DFT results

When the 12 O atoms (those within 4 Å of the defect) at an O vacancy (charge 0; the missing O was bonded to 1 Ga and 3 Zn; nearest metals Zn at 1.5 Å, Zn at 1.6 Å, Zn at 1.6 Å, Ga at 2.6 Å and Zn at 3.2 Å) in amorphous ternary oxide containing gallium and zinc in a mole ratio of 1 to 5 is calculated with r²SCAN (remark: not checked against measurements; a learned potential made the glass), the mean initial-state ΔE_B(O 1s) relative to the same atoms with no defect is -0.13 eV. We ran r²SCAN on the 12 O atoms (those within 4 Å of the defect) at an O vacancy holding one H (charge +1; as H on metal; the missing O was bonded to 4 Zn; nearest metals Zn at 1.9 Å, Zn at 2.0 Å, Zn at 2.1 Å, Zn at 2.7 Å and Zn at 3.4 Å) in amorphous ternary oxide containing indium and zinc in a mole ratio of 1 to 3 (remark: not checked against measurements; a learned potential made the glass; without the cell's charged background, about 0.2 eV higher per unit of positive charge) and found that its mean initial-state ΔE_B(O 1s) relative to the same atoms with no defect is 0.21 eV.